Calculated properties

Task: estimate the DFT-r2SCAN result for a Ga atom (bonded to 4 O; 2.63 Å from the defect) at an O vacancy (charge +2; the missing O was bonded to 2 Ga and 1 Zn; nearest metals Ga at 2.1 Å, Zn at 2.2 Å, Ga at 2.6 Å, Zn at 3.0 Å and In at 3.2 Å) in InGaZnO$_{4}$ (amorphous) (remark: such values missed their lab check; a learned potential made the glass).
Answer: quadrupole coupling C_Q of ⁷¹Ga 18.1 MHz and field-gradient asymmetry η 0.32

Task: estimate the HSE06 on r2SCAN geometries result for a Ga atom (bonded to 5 O at 1.85 to 2.02 Å) in Ga$_{2}$O$_{3}$ (amorphous) (pristine, quenched model 3) (remark: such values missed their lab check; a learned potential made the glass).
Answer: quadrupole coupling C_Q of ⁷¹Ga -20.4 MHz

Task: estimate the DFT-r2SCAN result for a Ga atom (bonded to 4 O at 1.83 to 1.87 Å) (the lower in coupling of 2 such) in amorphous InGaZnO_x (In/Ga/Zn molar ratio 1/3/2) (pristine, quenched model 5) (remark: such values missed their lab check; a learned potential made the glass).
Answer: quadrupole coupling C_Q of ⁷¹Ga 10.3 MHz and field-gradient asymmetry η 0.77